First-principles data

According to DFT (PBEsol), a Hg2NbF6(10-10) slab (P-31m, trigonal) (slab thickness = 13.0 Å) has an electronic density of states near the Fermi level (within about 0.2 eV) of 0.104 states/eV per atom.

According to rev-vdW-DF2, a TaMoN(11-20) slab (R3m, rhombohedral) (slab thickness = 4.4 Å) has an electronic density of states near the Fermi level (within about 0.2 eV) of 0.565 states/eV per atom.